With HSE, we obtain for SrMgGa3 (space group No. 119) (remark: without LO-TO splitting) a top zone-centre optical mode of 245 1/cm.
Calculations on AgCuIn2Te4 (space group I-4) with r²SCAN yield a cell volume per atom of 32 A^3/atom.
Calculations on Be2Zn2Te3S (space group No. 6) with SevenNet-l3i5+D3(BJ) (machine-learned potential) yield a cell volume per atom of 23 A^3/atom.
Calculations on BeCd3O4 (space group No. 121) with MACE-MPA-0 (machine-learned potential) yield a B0 of 114 GPa.